First-principles data

## Ta3Cu intermetallic (#123)
HSE06 results
elastic stiffness c13: 144.4 GPa
elastic stiffness c33: 250.0 GPa
elastic stiffness c44: 63.84 GPa
Poisson's ratio (Voigt–Reuss–Hill average): 0.353
polycrystalline P-wave velocity: 4.238 km/s
shear sound speed (polycrystalline): 2.018 km/s

## magnesium lanthanum oxide MgLa3O (#221)
SG4 results
remark: doubtful
DOS within ~0.2 eV of E_F: 0.681 states/eV per atom

## Li2BeSi (F-43m)
r²SCAN results
remark: doubtful: two programs disagree under PBEsol
average κ_L at 300 K: 8.940 W/(m·K)
average lattice thermal conductivity of the isotopically pure crystal at 300 K: 9.234 W/(m·K)

## MgYCu2Ga2 (P-3m1)
r²SCAN results
electrical resistivity at 300 K: 16.7 μΩ cm

## Ga4 N1 P3 (#115)
GW (G₀W₀@r2SCAN) results
calculated energy gap: 1.45 eV

## K2InGaH4 (Amm2)
r²SCAN results
V/N: 19.8 Å3/atom

## yttrium indium gallium nitride Y2In2GaN5 (#166)
HISS results
V/N: 12.4 Å3/atom

## S2 Se2 Sn1 V1 (#164)
OFR2 results
remark: doubtful: it includes the strain energy of another functional's geometry
E_f: -0.60 eV/atom

## zirconium titanium carbide ZrTiC2 (#123)
r2SCAN+D3(BJ)-ATM results
DOS within ~0.2 eV of E_F: 0.136 states/eV per atom
Drude plasma energy ħω_p averaged over directions: 3.349 eV
free-carrier plasma energy in the ab plane: 3.319 eV
intraband plasma frequency ω_p (E ∥ c): 3.409 eV
directionally averaged resistivity–mean free path product: 27.98 10⁻¹⁶ Ω m²
basal-plane ρλ: 28.79 10⁻¹⁶ Ω m²

## cesium lutetium cadmium bromide CsLuCdBr6 (#149)
PBEsol results
remark: doubtful
hole effective mass (harmonic mean over directions): 3.010 mₑ

## Ba1 Ca1 Fe1 S6 Sr1 (#216)
HSE06 results
calculated energy gap: 0.00 eV

## Nb2RuNi intermetallic (#123)
r²SCAN results
density: 9.637 g/cc
average nearest-neighbour interatomic distance: 2.729 Å
lattice parameter a: 4.010 Å
lattice parameter c: 3.702 Å
mean distance between the niobium site and the 12 closest atoms: 2.765 Å

## cesium beryllium phosphide Cs4BeP2 (#166)
HSE06 results
elastic stiffness c13: 6.07 GPa
elastic stiffness c33: 34.29 GPa
elastic stiffness c44: 4.92 GPa
Poisson's ratio (Voigt–Reuss–Hill average): 0.301
polycrystalline P-wave velocity: 2.595 km/s
shear sound speed (polycrystalline): 1.383 km/s

## Fe5Al2 (R-3m)
PBEsol results
shear sound speed (polycrystalline): 3.479 km/s
elastic-constant Debye temperature T_D: 511.6 K

## In2Bi (P63/mmc)
MACE-MPA-0 (machine-learned potential) results
remark: without LO-TO splitting
maximum zone-center phonon frequency (no LO-TO splitting): 88 1/cm

## Ti4CuAg (P4/mmm), on the lattice of Ti4AuAg
PBEsol results
electrical resistivity at 300 K: 44.3 μΩ cm